DFT results

Task: estimate the r2SCAN+rVV10 result for CdK4P2 (space group R-3m, No. 166) (calculated at 300 K).
Answer: median heat-carrier MFP 25 nm, median phonon group velocity (heat-carrying modes) 2.0 km s⁻¹ and median τ of heat-carrying phonons 10 ps

Task: estimate the HSE06+SOC result for p-type conduction in Na2O3Ti (space group C2/c, No. 15).
Answer: S at carrier concentration 1e+18 cm⁻³ and T = 900 K 843 μV/K, S at carrier concentration 1e+19 cm⁻³ and T = 900 K 645 μV/K, S at carrier concentration 1e+20 cm⁻³ and T = 900 K 447 μV/K and S at carrier concentration 1e+21 cm⁻³ and T = 900 K 256 μV/K

Q: What does r2SCAN+rVV10 give for bismuth diselenide (space group C2/m, No. 12) (remark: without LO-TO splitting)?
A: The top zone-centre optical mode is 268 cm-1.

Q: What does DFT (PBEsol) give for Ni3Cu (space group R-3m)?
A: The electronic mean free path λ at T = 300 K weighted by contribution to the current is 56 nm and the current spin polarization (majority spin positive) is 80 %.

Task: estimate the r2SCAN+rVV10 result for BiGaTe (space group Pm, No. 6).
Answer: heat capacity per unit mass at constant volume and 298 K 0.178 J/(g K)

Task: estimate the r2SCAN+SOC result for RuTe2 (space group Pa-3) (remark: The undoped crystal's own electrons and holes change the coefficient by 10 μV/K or more up to 10¹⁸ per cm³ at 300 K, up to 10²⁰ at 600 K and up to 10²¹ at 900 K, and the second set's often at heavier doping and lower temperature too. Those values, of which some even have their sign reversed, hang on the gap, and on giving electrons and holes the same relaxation time. r2SCAN usually makes a gap too narrow. HSE06 gives these bands a gap of 0.72 eV).
Answer: 300 K intrinsic carrier concentration 2.3e+17 cm⁻³, 600 K intrinsic carrier concentration 9.8e+18 cm⁻³ and 900 K intrinsic carrier concentration 4e+19 cm⁻³

Q: What does hybrid DFT (HSE06) give for Cr2MnO6Sn (space group R3, No. 146)?
A: The high-frequency dielectric constant is 4.67, the real part of the refractive index is 2.16, the linear birefringence is 0.023, the sub-bandgap reflectance is 0.135 and the clamped-ion polarisability is 14.1 Å³ per formula unit.

Q: What does DFT (r2SCAN) give for LiBO2 (space group P21/c)?
A: The high-frequency dielectric constant is 2.51, the phonon contribution to the static permittivity is 2.64, the real part of the refractive index is 1.58, the linear birefringence is 0.124, the sub-bandgap reflectance is 0.051 and the clamped-ion polarisability is 2.94 Å³ per formula unit.

Task: estimate the r2SCAN+rVV10 and r2SCAN result for Ba3In2P4 (space group C2/c, No. 15).
Answer: Fröhlich polaron constant α of conduction electrons 1.23, electron polaron binding energy Ep 34 meV, e⁻ polaron eff. mass 0.76 m_0, dimensionless Fröhlich hole–phonon coupling constant 1.06, Eb (hole polaron) 30 meV and polaron-renormalised hole mass 0.60 m_0

Task: estimate the DFT (r2SCAN) result for vanadium aluminum carbide MAX phase (space group P6_3/mmc, No. 194).
Answer: vibrational free energy F_vib at T = 50 K 70 meV per atom, vibrational free energy F_vib at T = 100 K 69 meV per atom, vibrational free energy F_vib at T = 200 K 63 meV per atom, vibrational free energy F_vib at T = 298 K 50 meV per atom, vibrational free energy F_vib at T = 600 K -27 meV per atom and vibrational free energy F_vib at T = 1000 K -184 meV per atom

Q: What does r2SCAN+rVV10 give for tungsten telluride (space group P-6m2, No. 187) (calculated at 600 K)?
A: The lattice thermal conductivity is 9.5 W/m-K, the isotopically pure lattice thermal conductivity is 9.6 W/m-K, the lattice thermal conductivity at a crystallite size of 100 nm is 5.3 W/m-K, the lattice thermal diffusivity αL is 6.1 mm²/s, the isochoric volumetric heat capacity is 1.56 MJ/(m³ K) and the anharmonic linewidth/frequency (heat-capacity-weighted, %) is 0.80.

Q: What does DFT (r2SCAN) give for BCa3O3Sb (space group P6_3/mmc, No. 194)?
A: The average volume per atom is 18.2 Å^3/atom.